{"formula": "ScMoO₄F (001) surface", "sg": "P4/nmm", "xc": "DFT (r2SCAN)", "E_vac − E_VBM [eV]": 9.55}
{"formula": "Ag₂BeSiO₄ (100) surface", "sg": "I-4", "xc": "DFT (r2SCAN)", "E_vac − E_VBM [eV]": 5.77}
{"formula": "Sc2CF2", "sg": "P-3m1", "case": "(0001) surface", "xc": "r²SCAN+rVV10", "E_vac − E_VBM [eV]": 4.98}
{"formula": "Ag₂NiF₄ (010) surface", "sg": "Pbam", "xc": "DFT (r2SCAN)", "E_vac − E_VBM [eV]": 6.41}
{"formula": "antifluorite Li₂O (111) surface", "xc": "DFT (r2SCAN)", "E_vac − E_VBM [eV]": 4.11}
{"formula": "Cs₄BaI₆ (11-20) surface", "sg": "R-3c", "xc": "DFT (r2SCAN)", "E_vac − E_VBM [eV]": 5.72}
{"formula": "LiBiSe2", "sg": "Fd-3m", "case": "(100) surface", "xc": "r²SCAN+rVV10", "E_vac − E_VBM [eV]": 5.04}
{"formula": "Ge₃N₄ (301) surface", "sg": "Pnma", "xc": "DFT (r2SCAN)", "E_vac − E_VBM [eV]": 6.13}
{"formula": "BaCdPF (102) surface", "sg": "P4/nmm", "xc": "DFT (r2SCAN)", "E_vac − E_VBM [eV]": 3.54}
{"formula": "KLiHgGe (001) surface", "sg": "P2₁/m", "xc": "DFT (r2SCAN)", "E_vac − E_VBM [eV]": 3.02}
{"formula": "stannite Cu2HgSiTe4", "sg": "I-42m", "case": "(001) surface", "xc": "r²SCAN+rVV10", "E_vac − E_VBM [eV]": 4.77}
{"formula": "triclinic BiTaO₄ (010) surface", "xc": "DFT (r2SCAN)", "E_vac − E_VBM [eV]": 5.79}